[vdW-DF3-opt2] Pt4TiZr2Si4 (Immm), +2.4% uniaxial strain along [010]: density of states within about 0.4 eV of the Fermi level = 0.417 states/eV per atom
[Stillinger-Weber (force field)] ZnCdS2 (P-4m2), +0.8% biaxial strain in the (110) plane: energy relative to the unstrained cell = 0.895 meV/atom, mean in-plane stress, positive in tension = 0.800 GPa
[HSE06] ZnN6 (C2), +1.6% biaxial strain in the (010) plane: calculated band gap = 5.1 eV
[HSE06] GaNiIrSc (P63mc): density of states within about 0.2 eV of the Fermi level = 0.356 states/eV per atom
[N12] Ga8CuCoRh6 (I4/mmm): magnetic moment = 0.0 μB/atom
[r²SCAN] HfGa2BaO6 (R-3): density = 6.085 g/cm³, mean distance to the nearest neighbour = 2.043 Å, lattice constant a = 5.252 Å, lattice constant c = 18.89 Å, mean distance from the Ga site to its 3 nearest neighbours = 1.956 Å
[r²SCAN] SiO2 (I41/amd), -0.5% uniaxial strain along [100]: energy relative to the unstrained cell = 0.193 meV/atom, uniaxial stress, positive in tension = -0.619 GPa
[MACE-MPA-0 (machine-learned potential)] ZrBaN2 (R-3m), +0.8% biaxial strain in the (10-10) plane: volume = 16 Å³/atom